Simulation summary

Formula  System  Functional  Remark  ε(+2/+1) − E_VBM, Ge [eV]
near-interface O vacancy complexed with 2 H atoms at GeO₂/Ge(001)  at a depth of 0.4 Å in amorphous GeO₂ from interface 1  DFT (r2SCAN)  one site in one model; a metastable level in HSE06; the same calculation in HSE06 missed its lab check  0.16